First-principles data

formula & symmetry & theory & calculated band gap [eV] \\
\hline
PbIn2PuO8 & Cmmm & r2SCAN & 0.48 \\
La2SbTe3 & P4/nmm & HSE06 & 0.00 \\